Crystal; Space group; Case; Functional; Result
V5Se4; I4/m; +1.5% biaxial strain in the (001) plane; r2SCAN; "cell length a 9.413 angstrom; c-axis lattice parameter 3.305 angstrom; density ρ 6.472 g/cm^3; mean distance to the closest neighbouring atom 2.508 angstrom; shortest V nearest-neighbour distance 2.489 angstrom; maximum first-shell V–neighbour separation r_max 2.685 angstrom"
C6H4Br2O2S; Pc; -2% biaxial strain in the (001) plane; r2SCAN+D3(BJ); "cell length a 3.886 angstrom; cell parameter along the b axis 10.91 angstrom; c-axis lattice parameter 9.773 angstrom; density ρ 2.537 g/cm^3; mean distance to the closest neighbouring atom 1.341 angstrom; shortest S nearest-neighbour distance 1.724 angstrom"
Sc2Pt8P; P4/mmm; at 4.5 GPa; r2SCAN; "cell length a 3.934 angstrom; c-axis lattice parameter 10.92 angstrom; density ρ 16.52 g/cm^3; mean distance to the closest neighbouring atom 2.624 angstrom; shortest Sc nearest-neighbour distance 2.782 angstrom; maximum first-shell Sc–neighbour separation r_max 2.826 angstrom"
MnPd2Ag; P4/mmm; at 16 GPa; PBEsol; "cell length a 3.871 angstrom; c-axis lattice parameter 3.654 angstrom; density ρ 11.39 g/cm^3; mean distance to the closest neighbouring atom 2.662 angstrom; ⟨d⟩ from the Mn site to its 12 NNs 2.687 angstrom"
MgYAg2; P4/mmm; -; r2SCAN; "cell length a 3.476 angstrom; c-axis lattice parameter 6.984 angstrom; density ρ 6.474 g/cm^3; mean distance to the closest neighbouring atom 2.968 angstrom"
Ba2FeCu3Ga10; Cm; -; r2SCAN; "cell length a 10.99 angstrom; cell parameter along the b axis 7.066 angstrom; c-axis lattice parameter 8.285 angstrom; density ρ 6.785 g/cm^3; mean distance to the closest neighbouring atom 2.529 angstrom; cell angle beta (conventional cell) 112.0 °"
HfSnPtSe6; R3; -; HSE06+D3; "cell length a 6.447 angstrom; c-axis lattice parameter 18.89 angstrom; density ρ 7.081 g/cm^3; mean distance to the closest neighbouring atom 2.554 angstrom; shortest Pt nearest-neighbour distance 2.517 angstrom; maximum first-shell Pt–neighbour separation r_max 2.518 angstrom"
Mn2IrRh2PtAl2; P-4m2; P-4m2 order with 67% unlike pairs; r2SCAN; "cell length a 4.278 angstrom; c-axis lattice parameter 6.048 angstrom; density ρ 11.36 g/cm^3; mean distance to the closest neighbouring atom 2.609 angstrom"
B4N2PAs; P3m1; -; r2SCAN; "cell length a 2.946 angstrom; c-axis lattice parameter 9.871 angstrom; density ρ 3.964 g/cm^3; mean distance to the closest neighbouring atom 1.713 angstrom"
In2Al2STe3; P3m1; -1% biaxial strain in the (0001) plane; HSE06+D3; "cell length a 4.044 angstrom; c-axis lattice parameter 17.60 angstrom; density ρ 4.654 g/cm^3; mean distance to the closest neighbouring atom 2.640 angstrom; shortest S nearest-neighbour distance 2.562 angstrom; maximum first-shell S–neighbour separation r_max 2.562 angstrom"
Ti5Sb; Cmmm; -; r2SCAN; "cell length a 4.043 angstrom; cell parameter along the b axis 13.18 angstrom; c-axis lattice parameter 3.990 angstrom; density ρ 5.640 g/cm^3; mean distance to the closest neighbouring atom 2.840 angstrom"
CsGeO6Cl; P312; -0.8% uniaxial strain along [11-20]; HSE06; "cell length a 4.723 angstrom; c-axis lattice parameter 6.812 angstrom; density ρ 4.277 g/cm^3; mean distance to the closest neighbouring atom 1.834 angstrom; shortest Cs nearest-neighbour distance 3.012 angstrom; maximum first-shell Cs–neighbour separation r_max 3.018 angstrom"
Pd2BiTe3; P-3m1; -; r2SCAN; "cell length a 8.184 angstrom; c-axis lattice parameter 5.314 angstrom; density ρ 8.669 g/cm^3; mean distance to the closest neighbouring atom 2.714 angstrom"
C8H8OSe2; P-1; at 0.5 GPa; HSE06+D3; "cell length a 6.867 angstrom; cell parameter along the b axis 7.940 angstrom; c-axis lattice parameter 8.148 angstrom; density ρ 2.276 g/cm^3; mean distance to the closest neighbouring atom 1.225 angstrom; shortest C nearest-neighbour distance 1.086 angstrom"
HfO; P-62m; -; r2SCAN; "cell length a 5.208 angstrom; c-axis lattice parameter 3.177 angstrom; density ρ 12.98 g/cm^3; mean distance to the closest neighbouring atom 2.161 angstrom; shortest O nearest-neighbour distance 2.122 angstrom; maximum first-shell O–neighbour separation r_max 2.240 angstrom"
Ni2AgCu6Sn3; Imm2; at 20 GPa; r2SCAN; "cell length a 3.747 angstrom; cell parameter along the b axis 3.747 angstrom; c-axis lattice parameter 21.67 angstrom; density ρ 10.51 g/cm^3; mean distance to the closest neighbouring atom 2.574 angstrom; shortest Ag nearest-neighbour distance 2.650 angstrom"
Sn3Zr2SSe9; P3m1; +1.5% uniaxial strain along [11-20]; HSE06+D3; "cell length a 3.786 angstrom; c-axis lattice parameter 31.39 angstrom; density ρ 5.413 g/cm^3; mean distance to the closest neighbouring atom 2.668 angstrom; shortest Zr nearest-neighbour distance 2.680 angstrom; maximum first-shell Zr–neighbour separation r_max 2.695 angstrom"
Sc4In3N7; I4/mmm; +0.5% biaxial strain in the (001) plane; r2SCAN; "cell length a 3.251 angstrom; c-axis lattice parameter 32.00 angstrom; density ρ 6.109 g/cm^3; mean distance to the closest neighbouring atom 2.243 angstrom; shortest Sc nearest-neighbour distance 2.203 angstrom; maximum first-shell Sc–neighbour separation r_max 2.300 angstrom"
Hf4FeCu3; Pmmm; -; PBEsol; "cell length a 3.114 angstrom; cell parameter along the b axis 4.531 angstrom; c-axis lattice parameter 9.017 angstrom; density ρ 12.54 g/cm^3; mean distance to the closest neighbouring atom 2.699 angstrom; shortest Cu nearest-neighbour distance 2.715 angstrom"
GaO; P4_12_12; -; r2SCAN; "cell length a 5.364 angstrom; c-axis lattice parameter 8.985 angstrom; density ρ 4.405 g/cm^3; mean distance to the closest neighbouring atom 1.862 angstrom"
YMoN3; Ama2; -; r2SCAN; "cell length a 3.742 angstrom; cell parameter along the b axis 14.47 angstrom; c-axis lattice parameter 5.405 angstrom; density ρ 5.149 g/cm^3; mean distance to the closest neighbouring atom 1.945 angstrom"
Bi4SSeTe4; R3m; +1% uniaxial strain along [11-20]; r2SCAN+rVV10; "cell length a 4.291 angstrom; c-axis lattice parameter 60.74 angstrom; density ρ 7.449 g/cm^3; mean distance to the closest neighbouring atom 3.024 angstrom; shortest S nearest-neighbour distance 3.012 angstrom; maximum first-shell S–neighbour separation r_max 3.031 angstrom"
Co5Ni3Pt2; Amm2; -; r2SCAN; "cell length a 4.090 angstrom; cell parameter along the b axis 2.603 angstrom; c-axis lattice parameter 22.10 angstrom; density ρ 12.15 g/cm^3; mean distance to the closest neighbouring atom 2.487 angstrom; shortest Ni nearest-neighbour distance 2.405 angstrom"
Fe3Co2Ni7; C2; -2% biaxial strain in the (001) plane; PBEsol; "cell length a 8.337 angstrom; cell parameter along the b axis 4.846 angstrom; c-axis lattice parameter 6.101 angstrom; density ρ 9.381 g/cm^3; mean distance to the closest neighbouring atom 2.404 angstrom; shortest Ni nearest-neighbour distance 2.404 angstrom"